{"compound": "ζ′-Au5Sn", "system": "Au-site Nb (next to 10 Au and 2 Sn), 1 in 20", "method": "BEEF-vdW", "remark": "doubtful: it includes the strain energy of another functional's geometry", "substitution energy [eV]": 0.42}
{"compound": "MgBi2O6", "space_group": "P42/mnm", "system": "Cr substituting for Bi, 1 in 8", "method": "DFT (LDA)", "remark": "doubtful: it includes the strain energy of another functional's geometry", "substitution energy [eV]": -3.01}
{"compound": "W3Mo2Ge2Si8", "space_group": "C2/m", "system": "Ge-site In, 1 in 6", "method": "r²SCAN+SOC", "remark": "doubtful: it includes the strain energy of another functional's geometry", "substitution energy [eV]": 1.53}
{"compound": "In6AsSb5", "space_group": "P4mm", "system": "In-site Sn (next to 2 In and 8 Sb), 1 in 12", "method": "DFT-PBEsol", "remark": "doubtful", "substitution energy [eV]": 0.01}
{"compound": "InAsS", "space_group": "P21/m", "system": "As-site Si, 1 in 8", "method": "r²SCAN-L", "remark": "doubtful: it includes the strain energy of another functional's geometry", "substitution energy [eV]": 0.70}
{"compound": "Ca3N", "space_group": "P63/mcm", "system": "N-site O, 1 in 6", "method": "DFT-r2SCAN", "substitution energy [eV]": -3.39}
{"compound": "Ga8As3Sb5", "space_group": "Amm2", "system": "Sb-site Te (site 3 of 4), 1 in 10", "method": "PET-OMat-S+D3(BJ) (machine-learned potential)", "substitution energy [eV]": -0.13}
{"compound": "Ta9Co2S6", "space_group": "P-62m", "system": "Co-site Fe, 1 in 4", "method": "DFT-PBEsol", "substitution energy [eV]": 0.15}
{"compound": "D019 MoCo3", "system": "Co-site Nb, 1 in 18", "method": "SevenNet-l3i5 (machine-learned potential)", "substitution energy [eV]": 0.61}
{"compound": "TiMoNi4Si9", "space_group": "Cm", "system": "Ni-site Co (site 4 of 4), 1 in 12", "method": "DFT (LDA)", "remark": "doubtful: it includes the strain energy of another functional's geometry", "substitution energy [eV]": -0.62}
{"compound": "trirutile MgTa2O6", "system": "Ta-site Sc, 1 in 8", "method": "SCAN+rVV10", "remark": "doubtful: it includes the strain energy of another functional's geometry", "substitution energy [eV]": 3.63}
{"compound": "Au7AgIn6Sn2", "space_group": "Pmm2", "system": "Sn-site Bi (next to 2 Ag and 5 Au), 1 in 4", "method": "DFT (LDA)", "remark": "doubtful: it includes the strain energy of another functional's geometry", "substitution energy [eV]": 0.30}